First-principles data

compound & space group & case & functional & volume [Å³/atom] \\
\hline
FePt3Ni12 & P4/mmm & at 6 GPa & MACE-MPA-0 (machine-learned potential) & 11.7 \\
Ag10Te4SeS & C2, monoclinic & - & r2SCAN meta-GGA & 25.8 \\